First-principles data

compound & symmetry & system & theory & remark & result & expt. \\
\hline
Hf5Ru4Co & P4/mmm, no. 123 & (110) surface plane, 4.5 Å slab & r²SCAN & - & electron work function 4.17 eV & - \\
Fe4CoPt3 & C2/m, no. 12 & Pd_Pt center (next to 4 Co and 8 Fe), substitution level 1/12 & HSE & doubtful: the cells may differ in a second way, such as a distortion that only some of them made, so their differences needn't come from the stated change & energy of substitution -0.37 eV & - \\
Co2Ni3 & I4/mmm, no. 139 & - & PET-OMat-S (machine-learned potential) & - & GH 96.93 GPa; Hill-averaged Young's modulus 249.1 GPa; Poisson's ratio νH in the Hill approximation 0.285; speed of sound (longitudinal, polycrystalline) 5.970 km/s; polycrystalline transverse sound velocity 3.274 km/s; Debye temperature from elastic constants 491.7 K & Co0.4Ni0.6 (alloy, Fm-3m): Young's modulus = 199.07 GPa (film, electrodeposited) \\
Ti4Cu9Ag3 & Pm-3m, no. 221 & - & EAM (force field) & doubtful: the cell and its end members may not have kept one structure & E_mix (ref. TiCu3 and TiAg3, both Fm-3m) 2.386 meV per atom & - \\
In8P3As5 & R3m, no. 160 & neutral V_In center (site 5 of 8), 48-site supercell & AM05 & doubtful & net spin magnetisation per cell 0.940 Bohr magnetons & - \\
LaRh2Si2N & I4/mmm & P substituting for N, 1 in 5 & r²SCAN & - & density of electronic states g(E) within roughly 0.4 eV on either side of the Fermi level 0.367 states/eV per atom & - \\
monoclinic gadolinium oxide & - & La_Gd center (site 2 of 3), substitution level 1/12 & GGA-PBEsol & - & energy of substitution 0.28 eV & - \\
CsCuCdSe2 & Cmme, no. 67 & - & GGA-PBEsol & - & static dielectric constant ε0 10.8 & - \\
NiAs-type SnCu & P63/mmc & Si substituting for Sn, 1 in 16 & r²SCAN & - & length of lattice vector a 4.109 Å; c-axis length 5.002 Å; doped-site bond distance d_avg, averaged over the 6 nearest neighbours 2.533 Å; lattice volume change on a per-atom basis -1.579 % & - \\
Au5Ag2Zn5 & C2/m, no. 12 & - & r²SCAN & - & length of lattice vector a 12.05 Å; unit cell dimension b 3.808 Å; c-axis length 9.391 Å & - \\
NaSr3TaO6 & R-3c, no. 167 & neutral V_Sr center, 44-atom supercell, referenced to the pure elements & HSE & doubtful: it includes the strain energy of another functional's geometry & ΔEf 9.18 eV & - \\
Ta2CN & P3m1, no. 156 & - & GGA-PBEsol & - & density of electronic states g(E) within roughly 0.2 eV on either side of the Fermi level 0.604 states/eV per atom; mean Fermi speed 3.634 10⁵ m/s & - \\
HfTa2TiSi2 & Pmc21 & - & r²SCAN & - & atomic volume 16.4 Å³/atom & - \\
AgFeRh4AlGa & I-4m2 & - & r²SCAN & - & calculated band gap 0.00 eV & - \\
CuRhF6 & R-3 & - & r²SCAN & - & length of lattice vector a 4.846 Å; c-axis length 13.50 Å & - \\
Ti2Ru3BiAs & Cm, no. 8 & - & HSE & - & atomic volume 16.2 Å³/atom & - \\